DFT results

DFT-r2SCAN predicts that arsenic substituting for oxygen in tetragonal PbTiO3 [P4mm] (on the 1b site with 1 Ti neighbours at a mean 1.76 Å) has an arsenic Bader net charge at a total defect charge of +5 of 1.41 e, an arsenic Bader net charge at a total defect charge of +3 of 0.79 e, an arsenic Bader net charge at a total defect charge of +1 of -0.47 e, an arsenic Bader net charge at a total defect charge of 0 of -0.78 e and an arsenic Bader net charge at a total defect charge of -1 of -1.06 e.

r2SCAN+rVV10 predicts that arsenic substituting for aluminum in zincblende AlSb has an arsenic Bader net charge at a total defect charge of +2 of -0.31 e, an arsenic Bader net charge at a total defect charge of +1 of -0.23 e and an arsenic Bader net charge at a total defect charge of 0 of -0.15 e.

DFT-r2SCAN gives arsenic substituting for indium in ZnInGaO4 [R3m] (remark: this charge state isn't settled) an arsenic Bader net charge at a total defect charge of +2 of 2.75 e and an arsenic Bader net charge at a total defect charge of 0 of 1.73 e.

DFT-r2SCAN predicts that interstitial As in α-quartz SiO2 [P3221] has an arsenic Bader net charge at a total defect charge of +3 of 1.87 e, an arsenic Bader net charge at a total defect charge of +2 of 1.26 e, an arsenic Bader net charge at a total defect charge of 0 of 0.08 e, an arsenic Bader net charge at a total defect charge of -1 of -0.48 e, an arsenic Bader net charge at a total defect charge of -2 of -1.06 e and an arsenic Bader net charge at a total defect charge of -3 of -1.58 e.

DFT-r2SCAN gives interstitial As in anatase TiO2 [I41/amd] (remark: this charge state isn't settled) an arsenic Bader net charge at a total defect charge of +1 of 0.94 e.

DFT-r2SCAN predicts that As on C's site in Si2CN4 [Aea2] (remark: this charge state isn't settled) has an arsenic Bader net charge at a total defect charge of -3 of 1.35 e.

r2SCAN+rVV10 predicts that arsenic substituting for selenium in orthorhombic GeSe has an arsenic Bader net charge at a total defect charge of 0 of -0.52 e and an arsenic Bader net charge at a total defect charge of -1 of -0.62 e.

DFT-r2SCAN gives As on Nb's site in B-Nb2O5 [C2/c] an arsenic Bader net charge at a total defect charge of +4 of 2.85 e, an arsenic Bader net charge at a total defect charge of 0 of 2.90 e and an arsenic Bader net charge at a total defect charge of -2 of 1.97 e.

r2SCAN+rVV10 gives arsenic substituting for antimony in tellurantimony (Sb2Te3) an arsenic Bader net charge at a total defect charge of 0 of 0.22 e.

DFT-r2SCAN predicts that arsenic substituting for oxygen in B1 MgO has an arsenic Bader net charge at a total defect charge of -1 of -2.29 e.